Formula, Space group, Method, Result
Pt₂Ca₈Sb, C2/m, r2SCAN, stiffness coefficient c46 -2.8 GPa
FeNi4Cu, Pmmm, r2SCAN, electronic density of states at the Fermi level N(EF) 1.16 per eV per atom
Co₂CaB₂, Fddd, r2SCAN, plasma energy 2.04 eV; square root of the mean-square Fermi velocity 3.05 ×10⁵ m/s; product of resistivity and mean free path 38.6 ×10⁻¹⁶ Ω m²; smallest principal plasma frequency 1.57 eV; largest principal value of ωp 2.35 eV; product of resistivity and electron mean free path along the most favourable axis 29.0 ×10⁻¹⁶ Ω m²
NpPtPH, P3m1, r2SCAN, R(450 nm) 39 %; R(550 nm) 37 %; R(633 nm) 41 %; R(650 nm) 42 %